Q: What does PBE give for BeSiN2 [#10]?
A: The net moment is 0.00 μB/atom.

Q: What does r2SCAN give for LiBiGeO4 [#82]?
A: The net moment is 0.00 μB/atom.

Task: estimate the PBE result for TaNbBi2 [#99].
Answer: net moment 0.00 μB/atom

Task: estimate the PBE result for SrMoO3 [#221].
Answer: net moment 0.00 μB/atom